First-principles data

| crystal | space group | case | theory | density of states within about 0.4 eV of the Fermi energy [states/eV per atom] |
|---|---|---|---|---|
| B2 AlIr | - | Mo<sub>Ir</sub> center, 25% Mo | rev-vdW-DF2 | 0.637 |
| Sn<sub>4</sub>IrPt<sub>3</sub>La<sub>2</sub> | No. 21 | V<sub>Sn</sub><sup>0</sup> center (site 1 of 3), 30-atom cell | vdW-DF-cx | 0.650 |